Computed values

Calculations on amorphous InGaZnO₄ containing an O_i defect (at a site where it rests at charge 0 as a peroxide ion, with O bonded to In at 2.22 Å, and O bonded to Ga at 1.92 Å, Ga at 2.08 Å, In at 2.39 Å) with DD-PBE0 (remark: a learned potential made the glass; not checked against measurements, and a related check on crystals missed; one site in one model; includes a lasting rearrangement of the glass) yield an Ec − ε(0/2−) of 1.61 eV and an ε(0/2−) − Ev of 1.99 eV.
With r2SCAN+rVV10 on rev-vdW-DF2 geometries, we obtain for an ordered monolayer of the phosphonic acid C18H39O3P (R-PO(OH)2 → RPO3* + H2, R = octadecyl) on pristine Cu(111) (remark: this kind of calculation missed its lab check; at one density or more, includes a rearrangement of the surface) an optimal packing density among 3.64, 4.55 and 5.21 (lowest energy per molecule) of 4.55 molecules/nm².
Calculations on [Co(C₂O₄)(OH)(H₂O)₃]⁻ dissolved in water (octahedral, quartet, ligand bound by 2 carboxyl O; ligand, in any protonation state: oxalate) with B3LYP-D4/C-PCM with no outer waters yield a bond length r(O-H) at the H bearing the most positive charge of 0.971 Å, a zero-point energy of 289.2 kJ/mol and a CN(Co) of 6.
Calculations on a carbon–silicon divacancy in 4H-SiC (on the quasi-cubic site of C and the quasi-cubic site of Si, net spin 1 μB at charge -1 and 0 μB at charge -2, in a metastable form at charge -2) with DD-r2SCAN yield an ε(−/2−) − Ev of 2.54 eV and an Ec − ε(−/2−) of 0.97 eV.
With transition-state theory on HSE06-D3(BJ)//r2SCAN+rVV10 with a ωB97M-V cluster correction, we obtain for the etch step (*O)(*Si)(*SiH)SiH + HCl(g) → (*O)(*SiH)SiHCl + *SiH (HCl breaking the Si-Si back bond; O inserted in one of its back bonds) on Si(100)-(2×1):H with one H per dimer atom (1.18 nm² cell) (remark: r2SCAN+rVV10 missed its lab check on barriers) a log10 of the elementary-step rate per free surface site in s⁻¹ from the gas at p = 1 Torr and T = 25 °C of -20.9, a log10 of the elementary-step rate per free surface site in s⁻¹ from the gas at p = 1 Torr and T = 250 °C of -10.7, a log10 of the elementary-step rate per free surface site in s⁻¹ from the gas at p = 1 Torr and T = 600 °C of -5.2, a log base 10 of the per-second reaction rate constant of the adsorbed species at 25 °C of -14.4 and a log base 10 of the per-second reaction rate constant of the adsorbed species at 250 °C of -3.2.
With DD-PBE0, we obtain for O interstitial in 3:2:1 (In:Ga:Zn) amorphous In-Ga-Zn oxide (at a site where it rests at charge 0 as a peroxide ion, with O bonded to In at 2.11 Å, In at 2.34 Å, In at 2.56 Å, and O bonded to In at 2.17 Å, In at 2.26 Å, In at 2.31 Å, Fermi level at the conduction band minimum, against ½O2) (remark: a learned potential made the glass; not checked against measurements, and a related check on crystals missed; one site in one model) an energy of formation for charge state 0 of 1.10 eV.
Calculations on the conversion of adsorbed CCHCHCHCHC and adsorbed oxygen into adsorbed CCHCHCCHC and adsorbed OH on Ru(0001) with optB88-vdW//rev-vdW-DF2 (remark: not checked against measurements) yield a ΔEr (each adsorbed species calculated separately) of 0.52 eV.
With r2SCAN+rVV10, we obtain for a full inhibitor layer of 2,2,6,6-tetramethyl-3,5-heptanedione (enol) (bound by Hthd + OH* → C11H19O2* + H2O) on OH-terminated amorphous SiO₂ (4.1 OH nm⁻²) (1.45 nm² cell, 1.4 molecules per nm²) (remark: one patch of a glass that a learned potential made; the full layer is unfavourable at 200 °C and 100 Pa; the slab has a lower form) a largest opening diameter after removal of the most weakly bound molecule of 6.9 Å, a fractional surface coverage by the molecules' van der Waals spheres of 0.73, a diameter of the largest opening between the molecules of 3.4 Å and a mean z_top of the molecules above the surface of 4.9 Å.
With ωB97M-V//r2SCAN+rVV10, we obtain for the reaction N-H* + TiBr4 → N-TiBr3* + HBr on a-Si₃N₄ slab terminated by NH₂ (4.3 nm⁻²) and NH (4.3 nm⁻²) (1.16 nm² cell) (remark: r2SCAN+rVV10 missed its lab check on barriers; includes a surface proton's move; its edge-sharing tetrahedra may be unusually reactive; one patch of a glass that a learned potential made; the saddle may be that of another motion; the slab has a lower form) an Ea from the adsorbed state of 1.49 eV.
Calculations on the 180° domain wall on (010) in polar orthorhombic (Pca21) ZrO₂ (with the tetragonal pattern kept and the polar layers shifted by half a cell, at +2% biaxial strain across the polar axis) with r2SCAN+rVV10 yield a mean Zr bond length inside a domain of 2.181 Å, a mean bond length dav of Zr in the domain-wall layer of 2.220 Å and a mean bond length of Zr at the moving wall's transition state of 2.173 Å.
Calculations on a Ge-for-Ni substitution in NiSi₂ in Fm3̄m with GGA-PBEsol (remark: not checked against measurements) yield an isotropic elastic dipole (positive for lattice expansion) of 14.8 eV.
Calculations on W_ads on the S surface of free-standing monolayer 2H-WSSe (Janus) with rev-vdW-DF2 (remark: the same atoms are lower as another defect; not checked against measurements) yield a binding energy of the free neutral atom to the sheet (positive if bound) of 2.93 eV.